Within revPBE, ScKSTe (Pmm2) (remark: doubtful) is found to have a directionally averaged hole effective mass (harmonic mean) of 0.761 m0. AlBN2 (Pmm2) was studied in DFT-r2SCAN, where its directionally averaged hole effective mass (harmonic mean) equals 1.802 m0. Within DFT (LDA), GaInSc2N4 (Pmm2) (under biaxial strain of +0.5% in the (001) plane) (remark: doubtful) is found to have a directionally averaged hole effective mass (harmonic mean) of 0.603 m0. Within DFT-PBE, Sn2ZrHfSe8 (C2) (under biaxial strain of -1% in the (010) plane) (remark: doubtful) is found to have a directionally averaged hole effective mass (harmonic mean) of 0.662 m0. TiZrHf2O8 (I-42m) (-0.8% uniaxial deformation along [100]) was studied in DFT-PBE, where its directionally averaged hole effective mass (harmonic mean) equals 1.691 m0, its strain energy per atom equals 0.460 meV/atom and its stress along the uniaxial loading direction (positive for tension) equals -1.627 GPa. Within DFT-PBE, HfZr3O8 (Amm2) (remark: doubtful) is found to have a directionally averaged hole effective mass (harmonic mean) of 1.624 m0. GeSi2 (I-4m2) (+1% uniaxial deformation along [001]) was studied in DFT-PBE, where its directionally averaged hole effective mass (harmonic mean) equals 0.166 m0. VNb2TaO10 (Pm) was studied in DFT-r2SCAN, where its directionally averaged hole effective mass (harmonic mean) equals 2.567 m0. PbTlI3 (Cmcm) was studied in DFT-r2SCAN (remark: doubtful), where its directionally averaged hole effective mass (harmonic mean) equals 0.754 m0. AgPO3 (R3m) was studied in DFT-r2SCAN (remark: doubtful), where its directionally averaged hole effective mass (harmonic mean) equals 3.171 m0. Within DFT (LDA), SnGeSi2O8 (P1) (-0.5% biaxial strain in the (001) plane) is found to have a directionally averaged hole effective mass (harmonic mean) of 2.467 m0, a strain energy per atom of 0.099 meV/atom and an average of the two in-plane principal stresses (tension taken as positive) of -0.225 GPa. CsGeCl3 (Pm-3m) (in the CsGeBr3 lattice) was studied in AM05, where its directionally averaged hole effective mass (harmonic mean) equals 0.165 m0. Within DFT-PBE, SnSiO4 (Cc) (remark: doubtful) is found to have a directionally averaged hole effective mass (harmonic mean) of 5.601 m0. Within BLYP, beta-Ge3N4 (under biaxial strain of +2% in the (0001) plane, other dimensions fixed) (remark: doubtful) is found to have a directionally averaged hole effective mass (harmonic mean) of 4.180 m0. Within DFT (LDA), AlGa6P2As5 (R3m) (+2% uniaxial deformation along [0001]) is found to have a directionally averaged hole effective mass (harmonic mean) of 0.113 m0. Within r2SCAN+rVV10, Al5NP2As2 (R3m) is found to have a directionally averaged hole effective mass (harmonic mean) of 0.330 m0.